Simulation summary

With MACE-MPA-0 (machine-learned potential), we obtain for LaZn3Si (P4mm) a formation energy of -0.4 eV per atom. With DFT-LDA, we obtain for orthorhombic W3Ag (Cmmm) a density of states within about 0.2 eV of the Fermi level of 0.588 states/eV per atom and a mean Fermi velocity of 5.721 10⁵ m/s. Calculations on orthorhombic TiNbPd4 (Pmmm) with r²SCAN yield a density of states within about 0.2 eV of the Fermi level of 0.680 states/eV per atom, a Drude plasma energy (mean over directions) of 4.768 eV and a resistivity times mean free path, ρλ (mean over directions) of 10.20 10⁻¹⁶ Ω m². Calculations on rhombohedral Zr3Ti3AgIn (R3) with HSE yield a longitudinal speed of sound in a polycrystal of 5.291 km/s, a transverse speed of sound in a polycrystal of 3.004 km/s and an elastic Debye temperature of 368.6 K.